First-principles data

rVV10 predicts that ordered NbS₁.₇₅Se₀.₂₅ (Cm, monoclinic) has a lowest Γ-point phonon frequency excluding acoustic modes (imaginary reported as negative) of 18.07 cm⁻¹. DFT (PBEsol) gives VNb2CN2 (Amm2) a heat of formation of -0.94 eV per atom.